DFT results

Compound, Symmetry, experiment, Method, Formation energy [eV per atom]
barium iridium tin germanide BaIrSnGe, "P4/nmm, no. 129", -, r2SCAN, -0.60
intermetallic Hf₂ZrPt, "P4/mmm, no. 123", -, r2SCAN, -0.57
LaYNi2Si4, Amm2, -, r2SCAN, -0.84
ruthenium disulfide (RuS₂), "Pnnm, no. 58", RuS2 (Pa-3): formation enthalpy = -206 kJ/mol (298 K), r2SCAN, -0.67
intermetallic Y₄PtAg₃, "Pmm2, no. 25", -, r2SCAN, -0.57
intermetallic SrY₂Zn₃, "P4/mmm, no. 123", -, r2SCAN, -0.31
barium iron scandium oxide Ba₃Fe₂ScO₈, "P2/c, no. 13", -, r2SCAN+U, -2.64
intermetallic ScRuSn, "I4/mmm, no. 139", -, r2SCAN, -0.66
strontium cadmium oxide SrCd₂O₃, "Immm, no. 71", -, r2SCAN, -1.82
yttrium zinc nitride Y₃ZnN, "Pnma, no. 62", -, r2SCAN, -0.98
Ag₂N₁₁H₃, "P2₁/c, no. 14", -, r2SCAN, 0.29
zinc manganese niobium oxide ZnMn₃Nb₂O₉, "P3c1, no. 158", -, r2SCAN+U, -2.48